First-principles data

At the GFN1-xTB (tight binding) level, MoTiS₄ (P6̄m2) (remark: doubtful: it relaxed to a cell whose proportions differ from the given one's by over 8%; without LO-TO splitting) shows a highest-frequency Γ mode without LO–TO splitting of 395 1/cm.

According to PBE, Pb₈S₂Se₃Te₃ (Pmm2) (uniaxially strained by +2% along [001], zero transverse strain) (remark: doubtful) has a CBM effective mass of 1.47 m_e.

At the optB88-vdW level, WS₃ (P6/mmm) (remark: doubtful: it includes the strain energy of another functional's geometry) shows a formation energy per atom of -0.2 eV per atom.

At the vdW-DF-cx level, Zr₂CN (P4/mmm) ([100] axis strained uniaxially by +0.75%) shows an electronic density of states at the Fermi level N(EF) of 0.245 states/eV per atom, a mean magnitude of the group velocity on the Fermi surface of 7.970 10⁵ m/s, a strain energy Es of 0.927 meV per atom and a tension-positive uniaxial stress of 3.107 GPa.

According to PBE, ScGe₂TaO₆ (Fm3̄m) (pressurized to 1.5 GPa) (remark: doubtful) has a hole conductivity effective mass (directional harmonic mean) of 1.624 m_e.

According to SevenNet-0 (machine-learned potential), SnGe2Si3N8 (Pm) (-2% uniaxial strain along [100]) has a strain energy Es of 2.427 meV per atom and a tension-positive uniaxial stress of -3.091 GPa.

At the PBE+D4 level, InAgRb₂Br₆ (Fm3̄m) (+2.4% (001) biaxial strain) shows a calculated minimum direct band gap of 0.341 eV.

According to r2SCAN, Ti7C3N4 (R3m) (+1.5% biaxial strain in the (11-20) plane, other dimensions held) has a density of states N(E) averaged over approximately EF ± 0.4 eV of 0.322 states/eV per atom, a strain energy Es of 9.132 meV per atom and an average in-plane normal stress (+ tensile, − compressive) of 9.687 GPa.